Computed values

Formula & Symmetry & Theory & Remark & Mixing energy relative to Pb₄SnSeTe₄ and Pb₄SnSeS₄ in the Imm2 structure [meV/atom] \\
\hline
Pb4SnSeTe2S2 & Imm2 & B3LYP & doubtful: it includes the strain energy of another functional's geometry & 33.86 \\